First-principles data

crystal, space group, system, theory, remark, result
additional Br atom adsorbed on the Si-terminated (10-12) surface of TaSi2 carrying 7.9 preadsorbed Br per nm², -, periodic surface cell of 1.53 square nanometres, rev-vdW-DF2, "the surface itself rearranges; the layer rearranges into a higher form than its reference, and a lower one may exist; an adsorbed state may be short-lived; the layer has a lower arrangement that the search missed; may include a further rebuilding of the surface", closest Br(ads)–Si(surf) contact 2.32 angstrom; closest Br(ads)–Ta(surf) contact 2.85 angstrom
Cl-terminated Ge(001)-(2×1) except at the reaction site, -, "reaction CH3* + H* → CH4(g) (recombinative desorption) at the two atoms of one dimer (Ge-CH3 and Sn-H), 2.56 nm² simulation cell", r2SCAN+rVV10, the surface rearranged as it relaxed, "TS distance between the C and H atoms that become bonded 1.57 angstrom; R(Ge-C) in the transition-state geometry, bond broken 2.18 angstrom; R(Sn-H) in the transition-state geometry, bond broken 2.33 angstrom; lower bound on ν‡ (imaginary mode, absolute value) 1239 cm⁻¹"
InGaZnO4 quenched into the amorphous state at 3 K ps⁻¹, -, "O atom (neighbours Zn at 1.94 Å (which has 4 O), Zn at 2.03 Å (4 O), Zn at 2.11 Å (4 O), In at 2.13 Å (6 O); 3.46 Å from the defect) at an O vacancy (charge +2; the missing O was bonded to 2 In and 2 Zn; nearest metals Zn at 2.1 Å, In at 2.2 Å, In at 2.3 Å, Zn at 2.5 Å and Ga at 2.7 Å), broadened by 1 eV, energy scale aligned to the experimental peak of ZnO", LAK with a full core hole on r2SCAN geometries, not checked against measurements; a learned potential made the glass; includes a lasting rearrangement of the glass, X-ray absorption cross-section σ at O K-edge peak 1 of 3 1.07 Mb; maximum cross-section σ_max of O K-edge absorption peak 2 of 3 0.87 Mb; O K-edge XANES intensity at the top of peak 3 of 3 (as a cross section) 0.41 Mb
In/Cl co-substituted rutile TiO2 (1 Ti-site In and 1 O-site Cl per 16 f.u.), -, "lowest-energy configuration in the search, zero-stress geometry, symmetry Cm, a ≤ b along the parent rutile axes", PBEsol on r2SCAN+rVV10 geometries, this method missed its lab check; the rutile cell can't hold a distortion that may lower it, high-frequency dielectric constant along a 6.71; electronic dielectric constant ε_∞ along b 6.64; clamped-ion dielectric constant in the c direction 8.08
ZnO (zinc oxide), -, "complex of a Zn monovacancy and an Ag atom occupying a Zn lattice site (V(Zn)–Ag(Zn)), charge -2, spin 1/2, about Cs symmetry, nucleus: O with 3 Zn at 1.89 Å, 3.33 Å from the atom with the most spin, mean of 2 alike", HSE06, -, smallest-magnitude principal value of the ¹⁷O hyperfine tensor -2.39 MHz; ¹⁷O A-tensor eigenvalue of intermediate magnitude -2.46 MHz; oxygen-17 hyperfine interaction tensor eigenvalue farthest from zero -7.20 MHz; A_iso^core(¹⁷O) 1.16 MHz
pristine Au(111), -, "ordered monolayer of the alcohol C10H5F17O (R-OH → RO* + ½ H2, R = 1H,1H,2H,2H-perfluorodecyl), 2.75 molecules per square nanometre, with 1 in the computational cell", rev-vdW-DF2, this kind of calculation missed its lab check; such changes were mostly too negative; without the herringbone reconstruction, work function difference (coated minus uncoated) 0.56 eV
"RhCl(CO)2 adsorbed on the Cl-precovered (5.9 nm⁻²), Al/Rh-terminated RhAl(110) surface", -, periodic surface cell of 1.01 square nanometres, r2SCAN+rVV10//rev-vdW-DF2, the same calculation in rev-vdW-DF2 missed its lab check on clean surfaces; an adsorbed state may be short-lived; it may split as it lands, adsorption energy relative to that on the clean surface (positive = destabilized) 1.43 eV
the aqueous cleavage of the Si-Br bond of SiH2(SiH3)-Br (a cluster model of silicon after a halogen's etch) by HF, -, "3 further explicit waters, etchant at 1 mol/L, associative path", PBE0-D3(BJ)/SMD//B3LYP-D4, "this method missed its lab check; no saddle was found, so a constrained structure stands in for it", "G_rel(TS2) at 25 °C (Si–Br bond rupture, isolated reactants = 0) 4.7 kJ mol⁻¹"
"one Nb atom on free-standing monolayer 1T-PtSe2 with two Se vacancies, one in each face and as close as they can be", -, -, HSE06+rVV10 on r2SCAN+rVV10 geometries, the same calculation in r2SCAN+rVV10 missed its lab check; may not be converged; a lower state that displaces an atom of the sheet isn't counted, "E_bind at the most favourable binding site, free-atom reference, positive when bound 6.87 eV"
Si3H8 adsorbed on Ni/Si-terminated NiSi(111) precovered with 1.9 Me-amd per nm², -, "1.54 nm² cell, Me-amd: N,N'-dimethylacetamidinate", rev-vdW-DF2, "the search may have missed a lower arrangement of the layer; a rough estimate, and no saddle", "molecular penetration barrier of the covering layer, gas-phase reference 0.27 eV"
B diffusion along the coincidence-site-lattice interface between Rh(111) and Ti(0001), -, "near-coincidence match 16:13, rotated through 13.9°, Ti layer strained in plane by 1.6% and 1.6%", r2SCAN, "this method missed its lab check; an idealized interface; metastable, as the host can rebuild around the defect", ΔE_sub of B relative to the most stable B state there 1.30 eV
"NbF5 + GeH2 → Nb(GeH2F)F4 (insertion, gas phase)", -, -, PBE0-D3(BJ)//ωB97X-D3(BJ), the same calculation in ωB97M-V missed its lab check on transition metals' reaction enthalpies; the bond is only partly broken in the product, ΔH of reaction at 298 K -92.4 kJ mol⁻¹
C adlayer on the Al-terminated Ni2Al3(10-11) surface, -, periodic surface cell of 1.21 square nanometres, RPBE//rev-vdW-DF2, not checked against measurements; the surface itself rearranges, "E_form per adsorbate (mean, 9.9 nm⁻², reference states CH4(g), H2(g)) 2.30 eV; E_form per adsorbate (mean, 12.4 nm⁻², reference states CH4(g), H2(g)) 2.54 eV"
AlN (aluminum nitride), -, "complex of an interstitial H atom and a Ti atom occupying an Al lattice site (H(i)–Ti(Al)), charge -1, spin 1/2, about Cs symmetry, nucleus: Al with 4 N at 1.83 to 1.91 Å, 3.17 Å from the atom with the most spin, mean of 2 alike", HSE06, the isotropic part lacks core polarization, aluminum-27 A-tensor principal value closest to zero 21.6 MHz; intermediate-magnitude principal component of A(²⁷Al) 22.0 MHz; largest-magnitude principal value of the ²⁷Al hyperfine tensor 26.1 MHz
am-HfO2 with a surface OH concentration of 6.7 per nm², -, "Mo atom (in a molecule with no bond to the surface; bonded to 6 C) of intact adsorbed Mo(CO)6, adsorbed at an areal density of 0.84/nm²", r2SCAN ΔSCF on r2SCAN+rVV10 geometries, "its lab check passed, but had no case like this; one small patch, and a learned potential made the glass; its calibration, in a metal, may not carry over; less sure for a transition metal in a compound", "E_B(Mo 3d5/2) (adsorbate-free surface E_vac = 0, calibrated to one experimental line) 234.00 eV"
isolated Fe adatom at the B-type step (triangular microfacet) on Pd(111), -, -, transition-state theory on r2SCAN+rVV10 with PBEsol's prefactor, "this method missed its lab check on barriers; the adatom is metastable, as it's lower once it enters or rearranges the surface; the slab's magnetism may be an artefact", hop frequency per pathway for crossing the descending step at 25 °C 0.041 s⁻¹; hop frequency per pathway for crossing the descending step at 100 °C 25 s⁻¹; hop frequency per pathway for crossing the descending step at 250 °C 39000 s⁻¹; hop frequency per pathway for crossing the descending step at 400 °C 2.2e+06 s⁻¹
amorphous Ga-Zn-O with Ga:Zn = 1:1, -, "Zn atom (bonded to 4 O at 1.87 to 2.21 Å), quenched sample no. 7, free of defects", r2SCAN, such values missed their lab check; a learned potential made the glass, C_Q(⁶⁷Zn) 33.7 MHz; η (EFG) 0.30
gas-phase ion-pair formation e⁻ + Zr(NH2)2(NMe2) → Zr(NH2)2⁻ + NMe2⁺ (rearranged) + e⁻, -, -, B2GP-PLYP-D3(BJ)//ωB97X-D3(BJ), not checked against measurements; spin-contaminated, thermodynamic threshold energy at 0 K 9.37 eV
A-lanthanum oxide, -, "complex of an Y atom occupying a La lattice site and a Ge atom occupying a La lattice site (Y(La)–Ge(La)), charge 0, spin 1/2, about Cs symmetry, nucleus: Ge with 4 O at 1.88 to 1.93 Å, part of the defect and with the most spin", DD-PBE0 on HSE06 geometries, this charge is never the stable one; the isotropic part lacks core polarization, isotropic ⁷³Ge hyperfine constant -703 MHz; ⁷³Ge axial hyperfine parameter b (defined by A∥ = a + 2b) -12.6 MHz
bare rutile TiO2(110), -, "ordered monolayer of C6H6O (R-OH → RO* + H*, R = phenyl, H* on a surface anion)", BEEF-vdW on rev-vdW-DF2 geometries, "this kind of calculation missed its lab check; sensitive to the slab's thickness; at one density or more, not every molecule is bonded to the surface; at one density or more, protons moved, so the layer isn't quite the equation's product", "surface density that minimises the energy per adsorbed molecule (2.61, 3.49 and 5.23 compared) 2.61 molecules/nm²"
interstitial H near the interface of SiO2 on the polar faces of 4H-SiC (model 3), -, "1.4 Å into the amorphous SiO2 from interface 1, the Si face, (0001), of 4H-SiC against SiO2, bonded to 1 C at charge +1, bonded to 1 C at charge -1", TASK, one site in one model; shallow levels aren't counted; its rebonding leaves an atom further out short of a bond, stable charge state at the VBM of 4H-SiC 1 e; lowest-formation-energy charge state at the 4H-SiC conduction band minimum -1 e
Hf_1 on Ir(111), -, -, r2SCAN+rVV10, this method missed its lab check on barriers, activation energy for adatom hopping along the easiest direction 0.458 eV
2H-molybdenum diselenide, -, interstitial Ti atom (Ti(i)), DD-RSH-CAM, this charge state isn't settled, minimum Ti–Se interatomic distance in charge state +2 2.60 angstrom; minimum Ti–Se interatomic distance in charge state 0 2.59 angstrom; minimum Ti–Se interatomic distance in charge state -1 2.58 angstrom
Si-O bond breaking in silicon oxynitride (modeled by the cluster Si(OH)3-OSi(NH2)3) by H2O with assistance from H3PO4 in aqueous solution, -, "microsolvated by 3 extra waters, 1 mol/L etchant, associative route", PBE0-D3(BJ)/SMD//B3LYP-D4, this method missed its lab check, ΔG‡ at 25 °C (maximum rise in G from the reactants or any prior minimum) 91.3 kJ mol⁻¹; decadic logarithm of the Eyring–Polanyi rate per bond in s⁻¹ at 25 °C with etchant at 1 mol dm⁻³ -3.2
rupture of the Si–N linkage upon OH⁻ attack on Si(OH)3–NHSiH3 (a molecular model of silicon nitride) in aqueous media, -, "microsolvated by 6 extra waters, 1 mol/L etchant, associative route", PBE0-D3(BJ)/SMD//B3LYP-D4, this method missed its lab check, "G(reactant complex) − G(separated reactants) at 25 °C -23.6 kJ mol⁻¹; free energy of TS1 with respect to the isolated reactants at 25 °C (Si–O formation with 2 H transfers) 41.7 kJ mol⁻¹; relative Gibbs energy of intermediate 1 (adduct, 25 °C, separated reactants = 0) 19.6 kJ mol⁻¹; Gibbs free energy of TS2 (2 H transfers) relative to the separated reactants at 25 °C 36.6 kJ mol⁻¹; ΔG(IM2) relative to isolated reactants (adduct, T = 25 °C) 17.6 kJ mol⁻¹; ΔG_PC relative to isolated reactants (T = 25 °C) -50.6 kJ mol⁻¹"
4H-silicon carbide, -, "complex of an interstitial O atom and a Sc atom occupying a Si lattice site (O(i)–Sc(Si)), 4H polytype, charge 0, spin 1/2, on the quasi-cubic site of Si, about Cs symmetry, nucleus: Si with 4 C at 1.84 to 1.93 Å, 4.8 Å from the atom with the most spin", DD-PBE0 on HSE06 geometries, the isotropic part lacks core polarization, ²⁹Si Fermi contact term -8.07 MHz; axial component b of the ²⁹Si hyperfine tensor (A∥ = a + 2b) -1.72 MHz
GaN (gallium nitride), -, "complex of an interstitial H atom and a Mn atom occupying a Ga lattice site (H(i)–Mn(Ga)), net spin moment: 4 μB for charge +1, 5 μB for charge 0", DD-r2SCAN, "such barriers missed their lab check, and real ones can be far lower", "classical barrier for electron capture at charge state +1 (configuration-coordinate diagram) 0.98 eV; ΔE_b for e⁻ capture (Marcus), initial charge state +1 1.05 eV; Marcus barrier for hole capture in charge state 0 0.10 eV"
HfO2 on Si(001) with an interfacial SiO2 layer, -, Si atom (bonded to 1 O at 1.61 Å and 3 Si at 2.32 to 2.33 Å; bonded to the added O; 5.6 Å into the Si from the Si/SiO2 interface at the channel's upper face) at interstitial O (charge 0; 6.5 Å into the Si from the Si/SiO2 interface at the channel's upper face) in a stack, HSE06, one small model of the interface, IAO-derived net atomic charge q(Si) in the ground state 0.57 e
the reaction CH2C(CH)NH* → CH2C(CH)N* + H* on Al/Cu-terminated θ-CuAl2(101), -, -, RPBE//rev-vdW-DF2, a pose that displaces a surface atom is lower, activation barrier relative to the adsorbed reactant 1.34 eV
(100) face of Si0.5Ge0.5 with a dimer reconstruction of 2×1 periodicity and one chemisorbed hydrogen per dimer atom, -, "recoil ejection of Ge from the surface, Ge launched straight out along the surface normal, 3×Ge-Ge + 1×Ge-Si bonds, 2.66 Å under the highest atom, A = 1.22 nm², T = 0 K", r2SCAN, Bader's method divides the host's own bonds unreliably, net atomic charge from Bader analysis of the Ge atom about to be kicked -0.13 e; pre-recoil average Bader net charge of the germanium atoms bonded to it -0.03 e; pre-recoil average Bader net charge of the silicon atoms bonded to it 0.81 e
WC (tungsten carbide), "P-6m2, no. 187", "Cl(i) migration, stable configuration: substitutional Cl on the C sublattice plus the ejected C atom", PBEsol on rescaled r2SCAN geometries, "not checked against measurements; the small cell strains the interstitial, raising its energy; the small cell strains the saddle, raising its energy; a lower path may have been missed", 3D migration energy barrier E_m without zero-point correction 4.73 eV; 3D diffusion barrier with r2SCAN zero-point correction 4.72 eV
α-quartz SiO2(0001) with 9.7 F per nm², -, "C atom (bonded to 3 H and O) of intact adsorbed MeOH, coverage 0.70 per nm²", r2SCAN on r2SCAN+rVV10 geometries, -, "net Bader charge of the carbon atom in the ground state 0.46 e; Bader charge on C in the core-hole state, including the charge of the hole -0.60 e; Bader electrons gained by the adsorbate upon core-hole creation (overestimates the charge transfer) 0.08"